GaSbS3 (space group Pnma) by r2SCAN+rVV10 -> average QTAIM atomic volume of Ga 12.2 Å^3, average QTAIM atomic volume of Sb 22.5 Å^3, average QTAIM atomic volume of S 26.3 Å^3
Ho2RhIn8 (space group P4/mmm) by r2SCAN meta-GGA -> average QTAIM atomic volume of Ho 17.9 Å^3, average QTAIM atomic volume of Rh 21.2 Å^3, average QTAIM atomic volume of In 24.7 Å^3
monoclinic La8NiAg2 (space group C2/m) by r2SCAN meta-GGA -> average QTAIM atomic volume of La 29.8 Å^3, average QTAIM atomic volume of Ni 28.6 Å^3, average QTAIM atomic volume of Ag 33.7 Å^3
monoclinic AgGa2Te3I (space group Cm) by r2SCAN+rVV10 -> average QTAIM atomic volume of Ag 25.0 Å^3, average QTAIM atomic volume of Ga 17.9 Å^3, average QTAIM atomic volume of Te 40.2 Å^3, average QTAIM atomic volume of I 45.9 Å^3
tetragonal La2Zn4Ge3Si (space group P-4m2) by r2SCAN meta-GGA -> average QTAIM atomic volume of La 22.6 Å^3, average QTAIM atomic volume of Zn 15.5 Å^3, average QTAIM atomic volume of Ge 22.7 Å^3, average QTAIM atomic volume of Si 20.6 Å^3
monoclinic Na2PaPuS4 (space group P2/m) by r2SCAN meta-GGA -> average QTAIM atomic volume of Na 9.4 Å^3, average QTAIM atomic volume of Pa 20.9 Å^3, average QTAIM atomic volume of Pu 21.1 Å^3, average QTAIM atomic volume of S 31.8 Å^3
Ba2Au6Ge (space group P-3m1) by r2SCAN meta-GGA -> average QTAIM atomic volume of Ba 23.8 Å^3, average QTAIM atomic volume of Au 24.2 Å^3, average QTAIM atomic volume of Ge 18.5 Å^3
Sc4NbRh5 (space group P4/mmm) by r2SCAN meta-GGA -> average QTAIM atomic volume of Sc 10.0 Å^3, average QTAIM atomic volume of Nb 14.2 Å^3, average QTAIM atomic volume of Rh 21.9 Å^3
tetragonal La2Cu2O2SeS (space group P4mm) by r2SCAN meta-GGA -> average QTAIM atomic volume of La 19.2 Å^3, average QTAIM atomic volume of Cu 13.2 Å^3, average QTAIM atomic volume of O 13.0 Å^3, average QTAIM atomic volume of Se 26.6 Å^3, average QTAIM atomic volume of S 22.9 Å^3
tetragonal ScV2O4 (space group I4_1/amd) by r2SCAN+U -> average QTAIM atomic volume of Sc 9.9 Å^3, average QTAIM atomic volume of V 8.6 Å^3, average QTAIM atomic volume of O 13.1 Å^3
orthorhombic Er2Ni3Si5 (space group Ibam) by r2SCAN meta-GGA -> average QTAIM atomic volume of Er 14.5 Å^3, average QTAIM atomic volume of Ni 14.2 Å^3, average QTAIM atomic volume of Si 14.9 Å^3
triclinic CuOs2F12 (space group P-1) by r2SCAN+U+rVV10 -> average QTAIM atomic volume of Cu 8.7 Å^3, average QTAIM atomic volume of Os 10.4 Å^3, average QTAIM atomic volume of F 13.3 Å^3
La2ScPd4Al3 (space group P-4m2) by r2SCAN meta-GGA -> average QTAIM atomic volume of La 22.8 Å^3, average QTAIM atomic volume of Sc 12.2 Å^3, average QTAIM atomic volume of Pd 28.3 Å^3, average QTAIM atomic volume of Al 11.3 Å^3
orthorhombic SrLaAgS3 (space group Cmcm) by r2SCAN+rVV10 -> average QTAIM atomic volume of Ag 19.5 Å^3, average QTAIM atomic volume of Sr 19.5 Å^3, average QTAIM atomic volume of La 20.4 Å^3, average QTAIM atomic volume of S 29.3 Å^3
tetragonal Ta2NbO6 (space group P4_2/mnm) by r2SCAN meta-GGA -> average QTAIM atomic volume of Ta 9.5 Å^3, average QTAIM atomic volume of Nb 11.7 Å^3, average QTAIM atomic volume of O 12.7 Å^3
monoclinic KTlSiSe3 (space group C2/m) by r2SCAN+rVV10 -> average QTAIM atomic volume of K 22.6 Å^3, average QTAIM atomic volume of Tl 31.7 Å^3, average QTAIM atomic volume of Si 8.4 Å^3, average QTAIM atomic volume of Se 38.0 Å^3
Y3Mg3PtCuZn (space group P-6) by r2SCAN meta-GGA -> average QTAIM atomic volume of Y 17.7 Å^3, average QTAIM atomic volume of Mg 8.8 Å^3, average QTAIM atomic volume of Pt 40.1 Å^3, average QTAIM atomic volume of Cu 39.9 Å^3, average QTAIM atomic volume of Zn 36.7 Å^3
Cu3FeS4 (space group I-42m) by r2SCAN meta-GGA -> average QTAIM atomic volume of Cu 12.8 Å^3, average QTAIM atomic volume of Fe 11.7 Å^3, average QTAIM atomic volume of S 22.7 Å^3
rhombohedral CaCd3I8 (space group R-3m) by r2SCAN+rVV10 -> average QTAIM atomic volume of Ca 14.2 Å^3, average QTAIM atomic volume of Cd 18.8 Å^3, average QTAIM atomic volume of I 46.5 Å^3
hexagonal YSc2B6 (space group P6/mmm) by r2SCAN meta-GGA -> average QTAIM atomic volume of Y 12.6 Å^3, average QTAIM atomic volume of Sc 9.8 Å^3, average QTAIM atomic volume of B 10.8 Å^3
monoclinic Na2Sc2USe6 (space group C2/m) by r2SCAN+rVV10 -> average QTAIM atomic volume of Na 9.5 Å^3, average QTAIM atomic volume of Sc 10.8 Å^3, average QTAIM atomic volume of U 20.4 Å^3, average QTAIM atomic volume of Se 36.6 Å^3
Ta2W3Mo (space group Cmmm) by r2SCAN meta-GGA -> average QTAIM atomic volume of Ta 14.5 Å^3, average QTAIM atomic volume of W 18.1 Å^3, average QTAIM atomic volume of Mo 15.4 Å^3
cubic Y3Co4Ga4 (space group I-43m) by r2SCAN meta-GGA -> average QTAIM atomic volume of Y 16.7 Å^3, average QTAIM atomic volume of Co 15.0 Å^3, average QTAIM atomic volume of Ga 20.6 Å^3
monoclinic BaAgMgF6 (space group C2/m) by r2SCAN meta-GGA -> average QTAIM atomic volume of Ag 15.5 Å^3, average QTAIM atomic volume of Ba 25.7 Å^3, average QTAIM atomic volume of Mg 4.4 Å^3, average QTAIM atomic volume of F 14.6 Å^3
rhombohedral Ni3MnSe8 (space group R-3m) by r2SCAN+rVV10 -> average QTAIM atomic volume of Ni 10.2 Å^3, average QTAIM atomic volume of Mn 9.9 Å^3, average QTAIM atomic volume of Se 24.6 Å^3
MnFe2Ga3 (space group Cmmm) by r2SCAN meta-GGA -> average QTAIM atomic volume of Mn 11.9 Å^3, average QTAIM atomic volume of Fe 12.4 Å^3, average QTAIM atomic volume of Ga 14.2 Å^3
K2Cu2Cl7 (space group P-1) by r2SCAN+rVV10 -> average QTAIM atomic volume of K 20.3 Å^3, average QTAIM atomic volume of Cu 11.2 Å^3, average QTAIM atomic volume of Cl 28.4 Å^3
monoclinic Ta2O5 (space group C2/m) by r2SCAN+rVV10 -> average QTAIM atomic volume of Ta 9.3 Å^3, average QTAIM atomic volume of O 15.1 Å^3
monoclinic CuScSnS3 (space group P2_1/m) by r2SCAN meta-GGA -> average QTAIM atomic volume of Cu 12.0 Å^3, average QTAIM atomic volume of Sc 10.2 Å^3, average QTAIM atomic volume of Sn 21.7 Å^3, average QTAIM atomic volume of S 25.8 Å^3
orthorhombic ordered BaIn0.5Ga0.5 (space group Amm2) by r2SCAN meta-GGA -> average QTAIM atomic volume of Ba 34.1 Å^3, average QTAIM atomic volume of In 43.9 Å^3, average QTAIM atomic volume of Ga 38.6 Å^3
monoclinic Ag2HgCl2F2 (space group C2/m) by r2SCAN meta-GGA -> average QTAIM atomic volume of Ag 19.8 Å^3, average QTAIM atomic volume of Hg 19.5 Å^3, average QTAIM atomic volume of Cl 26.2 Å^3, average QTAIM atomic volume of F 14.2 Å^3
rhombohedral K3CaIrO6 (space group R-3c) by r2SCAN meta-GGA -> average QTAIM atomic volume of K 19.3 Å^3, average QTAIM atomic volume of Ca 12.9 Å^3, average QTAIM atomic volume of Ir 10.0 Å^3, average QTAIM atomic volume of O 16.0 Å^3